{"formula": "antiparallel bilayer of PtS2 on H-MoTe2 in AbA CbA stacking", "case": "sites lettered from the bottom, anions in capitals, strained to a common lattice", "xc": "HSE06-D3(BJ) on r2SCAN+rVV10 geometries", "remark": "not checked against measurements", "change in electrostatic potential from the bottom vacuum to the top vacuum [mV]": -227.0}
{"formula": "initially bare Cu(110), after adsorbing 8.4 Cl per nm²", "case": "0.72 nm² cell", "xc": "r2SCAN+rVV10", "remark": "from a provisional projection", "mean ICOHP of the intact Cu–Cu back bonds before modification, for surface Cu bonded to 1 Cl of the added atoms [eV]": -0.89, "back-bond strength as mean ICOHP after modification, intact Cu–Cu bonds of surface Cu bonded to 1 added Cl [eV]": -0.81}
{"formula": "amorphous In-Ga-Zn oxide (In:Ga:Zn = 1:1:2)", "case": "O atom (bonded to 1 Ga and 2 Zn at 1.83 to 1.92 Å), defect-free, quenched sample 6", "xc": "r²SCAN", "remark": "such values missed their lab check; a learned potential made the glass", "NQCC C_Q for ¹⁷O [MHz]": 4.81, "quadrupolar asymmetry": 0.67}
{"formula": "tetragonal BaTiO3", "sg": "P4mm", "case": "P on O's site, on the 1b site with 2 Ti neighbours at a mean 2.05 Å, in the growth that favours it most, with chemical potentials relative to the elements of -0.37 eV for P and -4.17 eV for O", "xc": "r2SCAN with HSE06 band edges", "remark": "the perfect host is probably unstable at 0 K; not checked against measurements", "defect formation energy of the +4 charge state for E_F at the valence band edge [eV]": -5.53, "defect formation energy of the +3 charge state for E_F at the valence band edge [eV]": -3.92, "defect formation energy of the +2 charge state for E_F at the valence band edge [eV]": -1.01, "defect formation energy of the +1 charge state for E_F at the valence band edge [eV]": 1.31, "defect formation energy of the 0 charge state for E_F at the valence band edge [eV]": 3.77, "defect formation energy of the -1 charge state for E_F at the valence band edge [eV]": 6.01}
{"formula": "W at the coincidence interface of Cu(111) with bcc Ta(110)", "case": "one solute atom per 0.78 nm², matched at 14:10 surface cells, rotated by 10.2°, Ta strained by 3.1% and -2.7%", "xc": "RPBE", "remark": "the same calculation in r2SCAN missed its lab check; an idealized interface, with no sites tried inside the Ta; the conductor would break within itself first", "solute-induced change in the work of separation per solute atom in the Rice-Wang model, solute on the Ta side after fracture (negative = embrittling) [eV]": 0.78}
{"formula": "gaseous FeH2(CO)4⁻", "case": "doublet, rearranged, anion of: tetracarbonyldihydridoiron", "xc": "ωB97X-D3(BJ)", "zero-point energy [eV]": 1.339}
{"formula": "amorphous In-Ga-Zn oxide (In:Ga:Zn = 2:1:1)", "case": "O atom (bonded to 2 In and 2 Zn; 3.72 Å from the defect) at an O vacancy holding two H (charge +2; as one H on metal and a hydroxyl; the missing O was bonded to 4 In; nearest metals In at 2.0 Å, In at 2.3 Å, In at 2.4 Å, In at 2.7 Å and In at 3.6 Å)", "xc": "HSE06 on r2SCAN geometries", "remark": "such values missed their lab check; a learned potential made the glass", "NQCC C_Q for ¹⁷O [MHz]": -2.90}
{"formula": "gas-phase reaction between GeH4 and atomic H yielding GeH3 and H2 by abstraction", "xc": "ωB97X-D3(BJ)", "internuclear distance R(H–H) of the bond created in the second product [Å]": 0.76, "Mayer bond order between the two newly bonded H atoms of the second product": 1.00}